Computed values

With HSE06, we obtain for an interstitial O2 molecule in amorphous InGaZnO4 of low density (5.53 g/cm³) (at a site beside a void where it rests at charge 0 as a triplet O2 molecule, with O bonded to no metal, and O bonded to Zn at 2.38 Å) (remark: a learned potential made the glass; not checked against measurements, and a related check on crystals missed; one site in one model) a (2-/0) transition level below the conduction band of 0.37 eV, a (-/0) acceptor level below the conduction band of 0.56 eV and a (2-/-) double acceptor level below the conduction band of 0.17 eV.